According to MS-B86bl, TiReAs₂ (space group Pmc2₁) has a DOS within ~0.2 eV of EF of 0.534 states/eV per atom.
According to PBEsol, Zn2SnGeP4 (space group C2) (I-4 order) has a volume of 21.0 Å³/atom.
At the r2SCAN level, CoZn₃ (space group I4/mmm) shows a volume of 12.4 Å³/atom.
At the PBEsol level, Sr₂BiSbO₆ (space group R-3) shows a conduction-band effective mass of 0.48 m_e.